Computed values

- orthorhombic Sr₂YScAg₄Zn₂ in No. 21: PET-OMat-S (machine-learned potential) (remark: without LO-TO splitting) highest Γ-point phonon frequency 188 1/cm
- tetragonal Ti₄WRu₃ in No. 123: r2SCAN (remark: without LO-TO splitting) highest Γ-point phonon frequency 370 1/cm